crystal  space group  case  theory  heat of formation [eV atom⁻¹]
layered perovskite NaLaTiO₄  -  -  r²SCAN  -3.26
tetragonal ZnMo₂O₇  P-42₁m  without spin polarization  r2SCAN+U  -1.85
tetragonal Rb₃SeS₄  P-4c2  -  r2SCAN+rVV10  -0.73
cubic Li₂Cu₃F₈  P4₃32  -  r2SCAN+U  -2.21
orthorhombic Al₂Te₂Se  Cmc2₁  -  optB88-vdW  -0.61
trigonal ZrZnAl₂₂As₂₄  P3m1  -  r²SCAN  -0.60
rhombohedral Na₂BiInTe₄  R-3m  -  r2SCAN+rVV10  -0.67
tetragonal Cs₂GaReN₄  I-4  -  r2SCAN+rVV10  -0.53
orthorhombic Sr₃SnF₂  Cmcm  -  r2SCAN+rVV10  -2.51
SnIr2TeS2  P21  -  r2SCAN+rVV10  -0.47
LiNb12C9S6  P-31m  -  r²SCAN  -0.91
ScZrTi2N4  R-3m  -  r²SCAN  -1.98